{"compound": "Re on Mo's site beside O on Te's site in free-standing monolayer 2H-MoTe2", "method": "DFT-HSE06", "remark": "such sites, shapes and spins missed their lab check", "distance from O to the nearest Mo atom, charge state q = -1 [Å]": 2.04, "net Bader charge of O in the -1 charge state [e]": -1.10}